Computed values

Within HSEsol, the Mg-Zn-Cd-Hg compound Mg4ZnCd3Hg4 (P-43m) is found to have a N(E) within ~0.4 eV of EF of 0.326 states/eV per atom.
Within rev-vdW-DF2, ZrSnSe4 (P2/m) is found to have a N(E) within ~0.4 eV of EF of 0.303 states/eV per atom.
yttrium manganese tin silicide (YMn2SnSi) (Cmcm) was studied in r2SCAN+SOC, where its N(E) within ~0.4 eV of EF equals 0.534 states/eV per atom, its max. atomic spin moment ms equals 3.697 Bohr magnetons and its maximum magnitude of the site-projected orbital moment equals 0.010 Bohr magnetons.
the Fe-Ir compound FeIr3 (Fmmm) was studied in AM05, where its N(E) within ~0.4 eV of EF equals 1.063 states/eV per atom, its spin polarization around the Fermi energy equals 0.99 % and its max. atomic spin moment ms equals 2.394 Bohr magnetons.
niobium titanium tin sulfide (Nb2TiSnS8) (P-1) was studied in rVV10, where its N(E) within ~0.4 eV of EF equals 0.428 states/eV per atom.
Within hybrid DFT (HSE06), TiCu2 (P6/mmm) is found to have a N(E) within ~0.4 eV of EF of 0.581 states/eV per atom.
Zr3Nb2MoN6 (P3m1) was studied in DFT-PBEsol, where its N(E) within ~0.4 eV of EF equals 0.398 states/eV per atom, its G_Hill equals 123.5 GPa, its Young's modulus E in the Hill approximation equals 325.6 GPa, its elastic stiffness constant C11 equals 504.6 GPa, its elastic stiffness constant C12 equals 183.7 GPa and its elastic stiffness constant C13 equals 193.6 GPa.
Within DFT-PBEsol, zirconium aluminum carbide (Zr2AlC) (C2/m) is found to have a N(E) within ~0.4 eV of EF of 0.426 states/eV per atom and a max. Γ phonon freq. (computed cell) of 595.0 cm-1.
NaFeS2 (C2/m) was studied in DFT (r2SCAN) (remark: not the ground state; doubtful), where its N(E) within ~0.4 eV of EF equals 0.608 states/eV per atom and its max. Γ phonon freq. (computed cell) equals 469.6 cm-1.
Within hybrid DFT (HSE06), calcium yttrium scandium selenide (Ca4YScSe6) (C2/m) is found to have a N(E) within ~0.4 eV of EF of 0.306 states/eV per atom.
Nb2Ni3RhAl6 (I4mm) was studied in SG4, where its N(E) within ~0.4 eV of EF equals 0.481 states/eV per atom.
Within WC, ordered Ta0.5Nb0.5W (Immm) is found to have a N(E) within ~0.4 eV of EF of 0.752 states/eV per atom.
the Nb-Sn-Pb compound Nb10SnPb (C2/m) was studied in HSEsol, where its N(E) within ~0.4 eV of EF equals 0.611 states/eV per atom.
the Ir-Zn-Ga compound Ir2ZnGa (I4/mmm) was studied in DFT-PBEsol, where its N(E) within ~0.4 eV of EF equals 0.302 states/eV per atom.
Within HISS, the Ti-Nb-Cu compound TiNbCu4 (Immm) is found to have a N(E) within ~0.4 eV of EF of 0.322 states/eV per atom.
the Ni-Sn compound NiSn (P6_3/mmc) was studied in DFT (r2SCAN), where its N(E) within ~0.4 eV of EF equals 0.489 states/eV per atom.
Within r2SCAN+D3(BJ)-ATM, WAl (Fd-3m) is found to have a N(E) within ~0.4 eV of EF of 0.293 states/eV per atom, a directionally averaged bare plasma frequency of 2.937 eV, a ρ × λ (directional average) of 33.65 10⁻¹⁶ Ω m² and a ΔE relative to P4/nmm of 48.22 meV atom⁻¹.
Within DFT-PBEsol, the Ti-Co-Ni-Pt compound Ti3Co6NiPt2 (C2/m) is found to have a N(E) within ~0.4 eV of EF of 1.014 states/eV per atom, a spin polarization around the Fermi energy of -37.41 %, a max. Γ phonon freq. (computed cell) of 296.1 cm-1, a max. atomic spin moment ms of 0.926 Bohr magnetons and a mixing energy relative to TiCo2Pt and TiCo2Ni in the P4/mmm structure of 11.42 meV atom⁻¹.
Within r2SCAN+rVV10, ordered In0.5Ga0.5VAs2 (Amm2) is found to have a N(E) within ~0.4 eV of EF of 0.224 states/eV per atom, a spin polarization around the Fermi energy of 98.64 % and a max. atomic spin moment ms of 1.989 Bohr magnetons.
Within DFT-PBEsol, zirconium arsenide (Zr2As) (P4/nmm) is found to have a N(E) within ~0.4 eV of EF of 0.597 states/eV per atom.
Within MS-PBEl, the Nb-V-Ni compound NbV3Ni8 (Immm) (+1% biaxial strain in the (001) plane) is found to have a N(E) within ~0.4 eV of EF of 0.639 states/eV per atom, an E(ε) − E(0) of 3.577 meV atom⁻¹ and a mean in-plane normal stress in the tension-positive convention of 4.379 GPa.
Within r2SCAN+rVV10, the Zr-Mn-Co-Sn compound Zr2MnCo6Sn3 (Immm) is found to have a N(E) within ~0.4 eV of EF of 0.303 states/eV per atom, a spin polarization around the Fermi energy of 60.13 % and a max. atomic spin moment ms of 3.618 Bohr magnetons.
niobium rhenium molybdenum selenide (NbReMo2Se8) (Pmm2) (+3% biaxial strain in the (010) plane) was studied in DFT (r2SCAN), where its N(E) within ~0.4 eV of EF equals 0.395 states/eV per atom.
Within DFT (r2SCAN), BaHfP2 (C2/m) is found to have a N(E) within ~0.4 eV of EF of 0.153 states/eV per atom and a max. Γ phonon freq. (computed cell) of 321.0 cm-1.
Within hybrid DFT (HSE06), B5N3As2 (Amm2) is found to have a N(E) within ~0.4 eV of EF of 0.111 states/eV per atom.
the Sc-Co-Ni-Zn compound Sc6Co3NiZn2 (I4mm) was studied in HISS, where its N(E) within ~0.4 eV of EF equals 0.391 states/eV per atom, its spin polarization around the Fermi energy equals 38.72 % and its max. atomic spin moment ms equals 1.730 Bohr magnetons.
Within rSCAN, the Cu-Au compound Cu2Au7 (P-31m) is found to have a N(E) within ~0.4 eV of EF of 0.260 states/eV per atom.
Within optB88-vdW, the V-Au compound VAu5 (P2/m) (+0.75% biaxial strain in the (001) plane) is found to have a N(E) within ~0.4 eV of EF of 0.646 states/eV per atom and a max. atomic spin moment ms of 2.648 Bohr magnetons.
Within DFT (LDA), the Sc-Mn-Fe-Au compound Sc2MnFeAu8 (I4/mmm) is found to have a N(E) within ~0.4 eV of EF of 0.582 states/eV per atom, a spin polarization around the Fermi energy of -33.61 % and a max. atomic spin moment ms of 3.758 Bohr magnetons.
Within DFT (r2SCAN), Pd6CuAu2Zn3 (Cmmm) is found to have a N(E) within ~0.4 eV of EF of 0.260 states/eV per atom, a G_Hill of 46.36 GPa, a Young's modulus E in the Hill approximation of 127.0 GPa, a max. Γ phonon freq. (computed cell) of 216.5 cm-1, a mixing energy relative to Pd2AuZn and Pd2CuZn in the P4/mmm structure of 13.76 meV atom⁻¹ and a Poisson's ratio (Hill) of 0.370.
the Nb-Au-Ga compound NbAu2Ga (Cmmm) was studied in TM, where its N(E) within ~0.4 eV of EF equals 0.541 states/eV per atom.
the Zr-V-Cr compound ZrVCr4 (F-43m) was studied in DFT-PBEsol, where its N(E) within ~0.4 eV of EF equals 0.890 states/eV per atom, its G_Hill equals 70.95 GPa, its Young's modulus E in the Hill approximation equals 192.0 GPa, its max. Γ phonon freq. (computed cell) equals 412.0 cm-1, its mixing energy relative to ZrCr2 and VCr2 in the Fd-3m structure equals 22.01 meV atom⁻¹ and its Poisson's ratio (Hill) equals 0.353.